DFT results

## Zr8O8TeSe3S4 in P4mm
r2SCAN+rVV10 results
E_f: -2.72 eV per atom

## As1 Ba4 K2 O2 Sb1 in Cmcm
r2SCAN+rVV10 results
E_f: -1.73 eV per atom

## Be1 Cu8 Lu7 Pt16 in I4/mmm
r2SCAN results
E_f: -0.86 eV per atom

## Ga1 Ir3 Ti2 in C2/m
PBEsol results
E_f: -0.80 eV per atom

## Ag1 O1 P1 Th1 in P4/nmm
r2SCAN results
E_f: -2.07 eV per atom

## NaYO2 in P63/mmc
HSE06 results
E_f: -2.86 eV per atom

## Ag2Ir3Te9 in Cmcm
r2SCAN results
E_f: -0.10 eV per atom

## Ga3 Ni1 Sr1 in I4mm
r2SCAN results
E_f: -0.46 eV per atom

## Ba1 F1 Mg1 P1 in P4/nmm
r2SCAN results
E_f: -2.31 eV per atom

## ZnBe6O7 in R3
HSE06 results
E_f: -2.62 eV per atom

## Cu1 In5 Rh4 in P4/m
r2SCAN+rVV10 results
E_f: -0.41 eV per atom

## Ca1 Ni35 Zn44 in P-1
r2SCAN results
E_f: -0.23 eV per atom